DFT results

When Ca_Ga-S_N in wurtzite GaN (space group P63mc) (in its lowest form at each charge) is calculated with DD-r2SCAN (remark: not checked against measurements), the relaxation volume for q = +1, E_F at the VBM is 22.6 Å^3, the relaxation volume (charge state +1, electron reservoir at the CBM) is 28.6 Å^3, the rate of change of the formation energy with equibiaxial tensile strain in (001), charge +1, Fermi level at the top of the valence band is -563 meV/%, the minimum ∂E_form/∂ε over orientations, uniaxial tension along [100] with lateral relaxation, charge state +1, Fermi level at E_v is -192 meV/% and the maximum strain derivative of the defect formation energy over orientations, uniaxial tension along [100], charge state +1, Fermi level at the VBM is -185 meV/%.
We ran r²SCAN on an isolated 1.28 nm thick (0001) slab of C1 W1 (space group P-6m2) (9 atomic layers, both faces W-terminated, with 6.8 O atoms/nm² adsorbed in an ordered layer on the top face) (remark: this method missed its lab check on elements' work functions) and found that its work function Φ averaged over both faces is 5.29 eV.
We ran harmonic transition-state theory on rev-vdW-DF2 on the surface dissociation step CH2C(C)NH2* + * → CHC(C)NH2* + H* on Co/Si-terminated CoSi2(110) (remark: this method missed its lab check on barriers) and found that its log10 of the forward rate coefficient in s⁻¹ at 200 °C is 9.9, its log10 of the forward rate coefficient in s⁻¹ at 300 °C is 10.7, its log10 of the forward rate coefficient in s⁻¹ at 400 °C is 11.2 and its log₁₀(k_−1/s⁻¹), reverse step, per site with θ = 1 for each reacting adsorbate, T = 300 °C is 9.7.
When a Mn_Ge center in cristobalite-like GeSe2 (space group I-42d) is calculated with r2SCAN+rVV10 with HSE06 band edges (remark: a further charge may be stable; this method missed its lab check), the q_max (stable charge states) is 1 e and the minimum stable charge q_min is -2 e.
When In2O3 (cubic, Ia-3) with a substitutional Te content of 9.5×10²⁰/cm³ (3.12% of In lattice sites) (periodic array of neutral dopants, site beside 6 O, at the undoped r2SCAN lattice, site symmetry 3, no spin-orbit coupling) is calculated with HSE06 on r2SCAN geometries (remark: not checked against measurements; another form is close in energy, and other methods may prefer it), the calculated mean energy of the in-gap dopant band (VBM = 0) is 1.20 eV, the calculated onset of the in-gap impurity band (VBM set to zero) is 0.99 eV, the calculated upper edge of the in-gap impurity band relative to the VBM is 1.21 eV, the filling factor of the impurity band within the energy gap is 100 %, the Te character of the in-gap impurity band is 25 % and the degree of localisation of the in-gap impurity band on the atoms neighbouring Te is 58 %.
We ran HSE06-D3(BJ)//r2SCAN+rVV10 with a ωB97M-V cluster correction on the etch step (*N)2(*NH)SiF + HCl(g) + NH3(g) → (*N)2SiClF···*NH2 + NH3(g) (HCl adding across the Si-N back bond (to *NH), with NH3 as the proton's relay) on β-Si3N4(0001) with NH2 and NH coverages of 6.0 and 6.0 nm⁻² (1.50 nm² cell) (remark: r2SCAN+rVV10 missed its lab check on barriers; a higher saddle may lie on the way; a proton is already shared or passed in the adsorbed state; the saddle covers only a later part of the step) and found that its energy barrier from the adsorbed reactants to the transition state is 2.96 eV.
We ran PBEsol on As1 B1 (space group F-43m) (in uniaxial strain normal to (110), lateral lattice held) and found that its true stress σ at a tensile strain of 1.2% is 3.76 GPa, its true stress σ at a tensile strain of 3% is 8.84 GPa, its true stress σ at a tensile strain of 6% is 16.1 GPa, its true stress σ at a tensile strain of 9% is 21.9 GPa, its true stress σ at a tensile strain of 12% is 26.3 GPa and its true stress σ at a tensile strain of 15% is 29.6 GPa.
We ran r2SCAN+rVV10 on the band of the O-H stretch of weakly hydrogen-bonded OH bonded to Si and Zn (one mode per cell) at the reacting site before the step Zn-O-H* + Hf(NMe2)4 → Zn-O-Hf(NMe2)3* + HNMe2 (earlier: ZnMe2 binds at O-H and loses Me as CH4, then H2O replaces the grafted group's Me with OH, releasing CH4) on α-cristobalite SiO2(101) with 4.9 single silanols per nm² (1.6 nm² cell) and found that its average length of the stretching bonds is 0.970 Å, its longitudinal interatomic force constant (Cartesian IFC) of the bond is 46.6 eV/Å² and its H···O hydrogen bond distance is 2.44 Å.